Calculated properties

InAlCl6 [C2] / PET-MAD-S 1.6+D3(BJ) (machine-learned potential) / formation energy: -1.65 eV/atom